First-principles data

When L11 PdPt (+1.5% shear, axes [11-20] and [0001]) is calculated with SevenNet-l3i5 (machine-learned potential), the energy relative to the unstrained cell is 0.478 meV/atom and the shear stress is 0.659 GPa.